BaSrZr2O6 (Imm2) by GGA-PBEsol (remark: doubtful) => enthalpy of formation -3.41 eV/atom
ScIn<sub>3</sub>Ga<sub>2</sub>N<sub>6</sub> (Cm, No. 8) by GGA-PBE => enthalpy of formation -0.46 eV/atom
Ti<sub>2</sub>CN (P-3m1, No. 164) by GGA-PBE => enthalpy of formation -1.13 eV/atom
ordered AlP<sub>0.2</sub>As<sub>0.8</sub> (I-4m2, No. 119) by LDA (remark: doubtful: it includes the strain energy of another functional's geometry) => enthalpy of formation -0.51 eV/atom
alpha-quartz silicon(IV) oxide by GGA-PBE => enthalpy of formation -2.78 eV/atom; vs experimental value: formation enthalpy = -910.9 kJ/mol (low quartz (α-quartz), 298 K)
Hf<sub>3</sub>AlN (Cmcm, No. 63) by GGA-PBEsol => enthalpy of formation -1.06 eV/atom
ordered In<sub>0.6</sub>Al<sub>0.4</sub>As<sub>0.2</sub>Sb<sub>0.8</sub> (Cm, No. 8) by PET-MAD-S 1.6 (machine-learned potential) => enthalpy of formation -0.27 eV/atom
Na<sub>3</sub>Y<sub>3</sub>Se<sub>5</sub>S (Cm, No. 8) by SevenNet-0 (machine-learned potential) => enthalpy of formation -1.74 eV/atom
Li<sub>2</sub>CdGeO<sub>4</sub> (C222<sub>1</sub>, No. 20) by PBE+D3 => enthalpy of formation -1.79 eV/atom
MgSn<sub>3</sub>O<sub>4</sub> (Cm, No. 8), two-dimensional (2D) nanosheet, thickness 1 layer by r2SCAN+D3(BJ)-ATM (remark: doubtful: it includes the strain energy of another functional's geometry) => enthalpy of formation -1.46 eV/atom
BiSbSeTe<sub>2</sub> (C2/m, No. 12), two-dimensional (2D) nanosheet, thickness 1 layer by PET-OMat-S (machine-learned potential) (remark: doubtful: it includes the strain energy of another functional's geometry) => enthalpy of formation -0.24 eV/atom
yttrium sesquioxide (Y<sub>2</sub>O<sub>3</sub>) (Pbcn, No. 60) by MACE-MPA-0 (machine-learned potential) => enthalpy of formation -3.64 eV/atom; vs experimental value: Y2O3 (Ia-3): formation enthalpy = -1905.3 kJ/mol, or -3.9494 eV/atom (298 K)
ordered Zr<sub>0.5</sub>Ti<sub>0.5</sub>O<sub>2</sub> (Pmmm, No. 47) by LDA (remark: doubtful: it includes the strain energy of another functional's geometry) => enthalpy of formation -3.50 eV/atom; vs experimental value: ZrTiO4 (Pbcn): formation enthalpy = -2024.1 kJ/mol (298 K)
LuYO<sub>3</sub> (Cm, No. 8) by GGA-PBEsol => enthalpy of formation -3.57 eV/atom
MgP<sub>2</sub>TiS<sub>6</sub> (C2, No. 5), two-dimensional (2D) nanosheet, thickness 1 layer by PBE+D3(BJ) (remark: not the ground state) => enthalpy of formation -0.74 eV/atom
sodium lithium carbonate (NaLiCO<sub>3</sub>) (C2/m, No. 12) by r²SCAN (remark: doubtful: it includes the strain energy of another functional's geometry) => enthalpy of formation -1.87 eV/atom
dicalcium nitride hydride (Ca<sub>2</sub>NH) (P-3m1, No. 164) by LAK (remark: doubtful: it includes the strain energy of another functional's geometry) => enthalpy of formation -0.80 eV/atom
scandium sesquioxide (Sc<sub>2</sub>O<sub>3</sub>) (R-3c, No. 167) by GGA-PBE (remark: doubtful: it includes the strain energy of another functional's geometry) => enthalpy of formation -3.53 eV/atom; vs experimental value: Sc2O3 (cubic, Ia-3): formation enthalpy = -1909 kJ/mol
Sr<sub>2</sub>TiSnO<sub>6</sub> (P4/mmm, No. 123) by GGA-PBE => enthalpy of formation -2.66 eV/atom
InNbO4 (P2/c) by MACE-MPA-0 (machine-learned potential) => enthalpy of formation -2.35 eV/atom
Sr6SnPbO2 (Fm-3m) by PBE+D3(BJ) => enthalpy of formation -1.69 eV/atom
ordered Mg<sub>0.5</sub>Zn<sub>0.5</sub>GeTe<sub>3</sub> (Pm, No. 6) by PET-OMAD-S (machine-learned potential) => enthalpy of formation -0.17 eV/atom
MoSeTe (Pm, No. 6) by rSCAN (remark: doubtful: it includes the strain energy of another functional's geometry) => enthalpy of formation -0.51 eV/atom
Ag3Pd (Pm-3m) by PET-OMat-S (machine-learned potential) => enthalpy of formation -0.07 eV/atom
ordered Zn<sub>0.5</sub>Cd<sub>0.5</sub>Al<sub>2</sub>Se<sub>4</sub> (C2, No. 5) by r²SCAN => enthalpy of formation -0.98 eV/atom
FeAlP2S6, two-dimensional structure by MACE-MPA-0 (machine-learned potential) => enthalpy of formation -0.43 eV/atom
LiAgTaNbTe<sub>6</sub> (Cm, No. 8) by revPBE (remark: doubtful: it includes the strain energy of another functional's geometry) => enthalpy of formation -0.35 eV/atom
ordered Sn<sub>0.5</sub>Ge<sub>0.5</sub>SSe (Pm, No. 6), two-dimensional (2D) nanosheet, thickness 1 layer by PET-MAD-S 1.6 (machine-learned potential) (remark: doubtful: it includes the strain energy of another functional's geometry) => enthalpy of formation -0.28 eV/atom
FeCoPtNi (Pmmm) by PW91 (remark: doubtful: it includes the strain energy of another functional's geometry) => enthalpy of formation -0.12 eV/atom
In<sub>5</sub>GaAs<sub>2</sub>P<sub>4</sub> (P1, No. 1) by r²SCAN => enthalpy of formation -0.39 eV/atom
beta-MoB (Cmcm) by LDA => enthalpy of formation -0.59 eV/atom; vs experimental value: MoB (phase not stated): formation enthalpy = -88 kJ/mol
Bi<sub>3</sub>SbTe<sub>6</sub> (Pm, No. 6) by r2SCAN+D3(BJ) (remark: doubtful: it includes the strain energy of another functional's geometry) => enthalpy of formation -0.22 eV/atom